First-principles data

r2SCAN molecular dynamics gives the Ga knock-on in InGaAs2 (CuAu-ordered zinc blende, 4 As nearest neighbours, 144-atom supercell at 0 K, recoil along [-0.75 1 0.93], 65° from the nearest bond direction, impact parameter 2.0 Å to the In atom 3.6 Å ahead, single trajectory, 8.29 eV recoil energy) an E_kin of the PKA at 653.15 fs of 0.02 eV.